Computed values

HSE06 gives ordered Ba0.25Ca0.75GeO3 (space group Pm) (-3.6% isotropic strain within the (100) plane) a theoretical minimum direct band gap of 3.459 eV. r2SCAN+D3(BJ) predicts that C10H10Br4 (space group P21/c) (at 2 GPa) (remark: without LO-TO splitting) has a highest-frequency Γ mode without LO–TO splitting of 3205 cm^-1. PBE0-1/3 gives ordered TiSnS2.5Se1.5 (space group P3m1) a theoretical minimum direct band gap of 2.190 eV. LC-ωPBE gives CoRh3P4S4 (space group R3) a theoretical minimum direct band gap of 6.889 eV. vdW-DF-C09 predicts that C6H9TlF3NO (space group P21/c) has a volume per atom of 9.5 Å3/atom. PBEsol predicts that ordered Co2Si0.5Ge0.5 (space group Pmc21) (cell parameters taken from Ru4SiGe) has a speed of sound (longitudinal, polycrystalline) of 3.976 km s⁻¹, a transverse acoustic velocity vT in polycrystalline form of 2.304 km s⁻¹ and a θD from elastic constants of 321.9 K. r2SCAN gives LiHg2AlSe4 (space group I-4) a θD from elastic constants of 188.9 K. WC gives Cr2NiB2 (space group Immm) an electronic density of states near the Fermi level (within about 0.2 eV) of 0.577 states/eV per atom.